DFT results

When hexagonal Hf-Au-Ga compound HfAuGa (space group P6̄m2) is calculated with PBE, the density of states within about 0.4 eV of the Fermi level is 0.478 states/eV per atom.